According to PET-OMAD-S (machine-learned potential), GaAl2P2As [I-4m2] (biaxially strained by +1.5% in the (001) plane) has a volume per atom of 21.4 Å^3/atom.

According to DFT-LDA, Cu3ScIn2O6 [C2/m] has an electron band mass of 0.63 m_e.